Simulation summary

At the RPBE level, orthorhombic PrRuSn(101) surface (Pnma) shows an adsorption energy of N by RPBE of -0.01 eV.
According to RPBE, orthorhombic TbPdGa₂(010) surface (Cmcm) has an adsorption energy of N by RPBE of -0.44 eV.
At the RPBE level, cubic Fe₈Co₁₅B₆(111) surface (Fm3̄m) shows an adsorption energy of N by RPBE of -0.75 eV, an adsorption energy of O by RPBE of -0.41 eV and an adsorption energy of N less that of O by RPBE of -0.34 eV.
At the RPBE level, cubic EuCu(110) surface (Pm3̄m) shows an adsorption energy of N by RPBE of -0.46 eV.
According to RPBE, the (001) surface of Tm2Mo2C3 (C2/m) has an adsorption energy of N by RPBE of -0.89 eV.
According to RPBE, FeB-type LaCu(101) surface has an adsorption energy of N by RPBE of -1.98 eV.
According to RPBE, tetragonal Rh₂Ir₂Pd(001) surface (I4/mmm) has an adsorption energy of N by RPBE of 0.02 eV, an adsorption energy of O by RPBE of 0.67 eV and an adsorption energy of N less that of O by RPBE of -0.65 eV.
According to RPBE, tetragonal Co₅Ir₃P₄(001) surface (P4̄2m) has an adsorption energy of N by RPBE of -0.98 eV, an adsorption energy of O by RPBE of 0.12 eV and an adsorption energy of N less that of O by RPBE of -1.10 eV.
According to RPBE, orthorhombic LuPdAl₂(010) surface (Cmcm) has an adsorption energy of N by RPBE of -1.61 eV.
According to RPBE, cubic AcRh₃B(111) surface (Pm3̄m) has an adsorption energy of N by RPBE of -0.70 eV, an adsorption energy of O by RPBE of -0.93 eV and an adsorption energy of N less that of O by RPBE of 0.23 eV.
According to RPBE, hexagonal W₄TcP₅(101̄3) surface (P6̄m2) has an adsorption energy of N by RPBE of -0.81 eV.
According to RPBE, orthorhombic BaNiGe(001) surface (Pnma) has an adsorption energy of N by RPBE of 0.27 eV.